tetragonal LaCsF$_4$ in No. 123 was studied in r²SCAN, where its density equals 4.88 g/cc, its energy above the convex hull of competing phases equals 23 meV atom⁻¹ and its cohesion energy equals 5.32 eV per atom.

orthorhombic BeSiF$_6$ in No. 44 was studied in r²SCAN, where its density equals 2.77 g/cc, its energy above the convex hull of competing phases equals 94 meV atom⁻¹ and its cohesion energy equals 5.05 eV per atom.

rocksalt CsH was studied in r²SCAN, where its density equals 3.43 g/cc, its energy above the convex hull of competing phases equals -69 meV atom⁻¹ and its cohesion energy equals 1.77 eV per atom. When it is measured, the density is 3.42 g/cm³ (rock salt, direct determination) and the cohesive energy is 82.7 kcal/mol (298 K).

Within r²SCAN, tetragonal In$_2$ZnSiP$_4$ in No. 121 is found to have a density of 4.18 g/cc and a cohesion energy of 3.42 eV per atom.

Within PBEsol, rutile (TiO$_2$) is found to have a density of 4.28 g/cc. In experiments on it, the density is 4.23 g/cm³ (rutile, natural mineral).

orthorhombic NbLiB$_4$ in No. 71 was studied in PBE, where its density equals 4.42 g/cc, its energy above the convex hull of competing phases equals 32 meV atom⁻¹, its cohesion energy equals 6.04 eV per atom and its DOS at E$_F$ equals 0.20 per eV per atom.

tetragonal VNb$_3$Y$_4$O$_{16}$ in No. 81 was studied in r2SCAN+rVV10, where its density equals 5.37 g/cc and its cohesion energy equals 7.14 eV per atom.

Within r2SCAN+rVV10, tetragonal YTe$_5$ in No. 129 is found to have a density of 6.31 g/cc, a cohesion energy of 3.47 eV per atom and a DOS at E$_F$ of 0.406 per eV per atom.

MoSI in F-43m was studied in r²SCAN, where its density equals 5.89 g/cc, its energy above the convex hull of competing phases equals -3 meV atom⁻¹ and its cohesion energy equals 4.01 eV per atom.

rhombohedral BiSr$_3$RbO$_6$ in No. 167 was studied in r²SCAN, where its density equals 5.99 g/cc, its energy above the convex hull of competing phases equals 56 meV atom⁻¹ and its cohesion energy equals 4.53 eV per atom.

triclinic PdSCl$_2$ in No. 2 was studied in r2SCAN+rVV10, where its density equals 3.91 g/cc, its energy above the convex hull of competing phases equals 7 meV atom⁻¹ and its cohesion energy equals 3.07 eV per atom.

monoclinic GeClF in No. 14 was studied in r2SCAN+rVV10, where its density equals 3.25 g/cc, its energy above the convex hull of competing phases equals 31 meV atom⁻¹ and its cohesion energy equals 3.65 eV per atom.

orthorhombic IrCe in No. 63 was studied in r²SCAN, where its density equals 12.64 g/cc, its energy above the convex hull of competing phases equals -73 meV atom⁻¹, its cohesion energy equals 6.41 eV per atom and its DOS at E$_F$ equals 1.11 per eV per atom.

orthorhombic Ga$_5$Ni$_2$Co$_4$Pa$_3$ in No. 71 was studied in r²SCAN, where its density equals 10.89 g/cc, its cohesion energy equals 4.70 eV per atom and its DOS at E$_F$ equals 0.725 per eV per atom.

Within r2SCAN+rVV10, trigonal LaGeI in No. 164 is found to have a density of 5.78 g/cc, an energy above the convex hull of competing phases of 9 meV atom⁻¹, a cohesion energy of 4.54 eV per atom and a DOS at E$_F$ of 0.36 per eV per atom.

Within r²SCAN, K2Al2Sb2O7 in P-3m1 is found to have a density of 3.64 g/cc and a cohesion energy of 4.94 eV per atom.